First-principles data

formula & space group & method & calculated band gap [eV] \\
\hline
Hf₃Ta₂Ge₃ & P6₃/mcm, no. 193 & DFT-PBEsol & 0.00 \\